Computed values

compound & case & method & remark & vacuum-level difference ΔE_vac between the two sides (absolute value) [eV] \\
\hline
freestanding HfO2 membrane with (010) faces and 6 cation layers, derived from the polar oIII polymorph (Pca2_1) & polarization along c, NH substituted for O on both surfaces, 1 per surface per 26 Å² cell & PBEsol on r2SCAN+rVV10 geometries & not checked against measurements; sensitive to the arrangement of H & 0.00 \\
slab model of the monoclinic ZrO2 (111) surface (P21/c, free-standing, 5 cation layers) & 49 Å² surface cell, 6 H2O added to each of the top and bottom faces & r2SCAN on r2SCAN+rVV10 geometries & not checked against measurements; some molecules are loosely bound and turn easily; sensitive to the arrangement of H & 0.01 \\
a free-standing (110) film of 8 cation layers cut from monoclinic (P21/c) Hf0.5Zr0.5O2 & Hf and Zr in alternate planes, with 4 H2O taken up on each face per 38 Å² cell & r2SCAN on r2SCAN+rVV10 geometries & not checked against measurements; some molecules are loosely bound and turn easily; sensitive to the arrangement of H & 0.12 \\